Computed values

Crystal & Space group & Functional & Shear modulus μ [GPa] & Modulus of elasticity [GPa] \\
\hline
As1 Lu2 O8 V1 & #119 & r2SCAN+rVV10 & 63.8 & 169 \\
Na12 O17 V4 & #1 & r2SCAN & 16 & 44 \\
F6 Tl3 Y1 & #14 & r2SCAN & 8 & 21 \\
BaLuHO2 & P4/mmm & r2SCAN & 69 & 169 \\
Rh5Bi8 & P2/m & r2SCAN+rVV10 & 27 & 70 \\
Fe3NiAl4 & P4/mmm & r2SCAN & 81 & 205 \\
Ba1 Hf4 Lu2 S12 & #63 & r2SCAN+rVV10 & 25 & 62 \\
LaSc(BO3)2 & P-1 & r2SCAN & 55 & 146 \\
Ti2V2O9 & C2/m & r2SCAN+rVV10 & 39 & 99 \\
As1 Li2 Rh1 & #216 & r2SCAN+rVV10 & 38 & 101 \\
Mn4 Nb2 O9 & #165 & r2SCAN+U & 54 & 144 \\
K1 Rh2 Sb2 & #139 & r2SCAN+rVV10 & 26 & 64 \\